HgGa2O4 (#227), (311) surface plane by r2SCAN meta-GGA (remark: may be polar) → surface energy γ 1.10 J m⁻²